Calculated properties

Within HSE06 on r2SCAN geometries, a Zn atom (bonded to 4 O; 3.24 Å from the defect) at an O vacancy holding one H (charge +1; as H on metal; the missing O was bonded to 1 In, 1 Ga and 1 Zn; nearest metals Ga at 1.5 Å, Zn at 2.4 Å, In at 3.3 Å, Zn at 3.4 Å and Zn at 3.4 Å) in amorphous InGaZnO4 of low density (5.24 g/cm³) (remark: such values missed their lab check; a learned potential made the glass) is found to have a ⁶⁷Zn quadrupole coupling C_Q (eQV_zz/h) of 28.5 MHz.